compound, space group, functional, remark, E_f [eV per atom], experiment
YIrNiP2 (yttrium iridium nickel phosphide), "I-4m2, #119", HSE06, -, -1.05, -
Ti3ZrSi2Ge2, "Pm, #6", HSE06, doubtful: it includes the strain energy of another functional's geometry, -0.75, -
Ti2MoSi6, C222, rSCAN, doubtful: it includes the strain energy of another functional's geometry, -0.51, -
Ga2CuAsSe2, "I-4m2, #119", r²SCAN, -, -0.52, -
Ta-Au-Mg compound Ta2AuMg, "P4/mmm, #123", LDA, -, 0.18, -
Mg-La-Cd-Ag compound Mg6La4CdAg, "Fmm2, #42", r²SCAN, -, -0.17, -
NaSrAlF6 (sodium strontium aluminum fluoride), "P312, #149", PET-MAD-S 1.6 (machine-learned potential), -, -3.84, -
Zr4SiC2Sb, P-6m2, HSE06, -, -0.90, -
W4Ru, I4/mmm, rev-vdW-DF2, -, 0.17, -
TiTe2 (titanium telluride), "P63/mmc, #194", LDA, doubtful: it includes the strain energy of another functional's geometry, -0.59, TiTe2 (P-3m1): formation enthalpy -50.9 kcal/mol
Nb-Cu-Zn compound NbCuZn, "P-6m2, #187", r²SCAN, -, 0.00, -
Na2AuCl (sodium gold chloride), "Fm-3m, #225", LDA, -, -0.85, -
Hf2SnSb3 (hafnium tin antimonide), "P-4m2, #115", PET-OMat-S (machine-learned potential), -, -0.35, -
NaVNiAs2, I-4m2, r²SCAN, -, -0.50, -
Hg3MgS2Te2, "Pm, #6", optB88-vdW, doubtful: it includes the strain energy of another functional's geometry, -0.35, -
Ta2RuRh, Fm-3m, r²SCAN, -, -0.28, -
Ni3Sb, Pm-3m, RPA@r2SCAN, -, -0.14, "Ni3Sb (δ, Pmmn): formation enthalpy -75.3 kJ/mol"
RbLiZnF6 (rubidium lithium zinc fluoride), "P312, #149", r2SCAN+SOC, -, -2.15, -
V-Ru-Pt-Au compound VRuPtAu, "Pmmm, #47", r²SCAN, doubtful, -0.15, -
MoBiAs, C2/m, r²SCAN, -, 0.15, -
HfSH2, "R3m, #160", r²SCAN, -, -1.01, -
ordered CdTe0.25S0.75, "P-43m, #215", PET-OMAD-S (machine-learned potential), -, -0.54, -
Os-Ni compound OsNi5, "Cmmm, #65", r2SCAN+rVV10, -, 0.14, -
Sr2CdSi, Amm2, r2SCAN-L, -, -0.35, -
Cd4Mg2SeS3Te2, "P1, #1", r²SCAN, -, -0.93, -
ordered Si0.5Ge0.25Sn0.25, "Cm, #8", LDA, -, 0.20, -
Ga2Tl2STe3, "P3m1, #156", LDA, -, -0.22, -
Ti2NbMoN2, Imm2, LDA, doubtful: it includes the strain energy of another functional's geometry, -1.18, -
Rb2AgIrCl6 (rubidium silver iridium chloride), "I4/m, #87", rMS-RPBEl, -, -0.96, -
InGa2Sb3 (indium gallium antimonide), "C222, #21", AM05, doubtful: it includes the strain energy of another functional's geometry, -0.11, -
MgGa2Te4 (magnesium gallium telluride), "R-3m, #166", r2SCAN+D3(BJ), -, -0.55, -
SrLaBiS (strontium lanthanum bismuth sulfide), "R3m, #160", r²SCAN, -, -1.77, -